Calculated properties

formula & symmetry & case & functional & remark & result \\
\hline
AgBi3Se6 & P-1 & - & MACE-MPA-0 (machine-learned potential) & - & lowest optical phonon at the zone centre (negative if imaginary) 22.44 cm⁻¹ \\
Zr6NiIn2 & P-62m & - & SevenNet-l3i5 (machine-learned potential) & - & bulk modulus 94 GPa \\
ZnCd5S2Te4 & P3m1 & - & r2SCAN & - & volume 30.7 Å³/atom \\
K2RbYI6 & R3 & - & PBEsol & - & volume 47.6 Å³/atom \\
MgCd2PClI2 & Pm & - & DD-r2SCANH & - & calculated band gap 3.16 eV \\
RbKHgTe & I-4m2 & - & BEEF-vdW & - & calculated band gap 1.89 eV \\
Ni2Al3 & I4/mmm & - & rSCAN & - & density of states within about 0.2 eV of the Fermi level 0.248 states/eV per atom \\
MgCdZn4Se2Te4 & C222 & +3.6% shear strain between [100] and [010] & PBEsol & - & energy relative to the unstrained cell 2.713 meV/atom; shear stress 0.872 GPa \\
NiInGe & F-43m & - & PET-OMat-S (machine-learned potential) & - & bulk modulus 96 GPa \\
TiPtNiZn & F222 & - & HSE06 & doubtful: the average over energy may be far from the value at the Fermi level itself, and can even change the other way & density of states within about 0.4 eV of the Fermi level 0.271 states/eV per atom \\
ZrRuRhGa & F-43m & - & LDA & - & volume 14.9 Å³/atom \\
In3AlGa2P5Bi & Cm & - & r2SCAN & - & energy of formation -0.34 eV/atom \\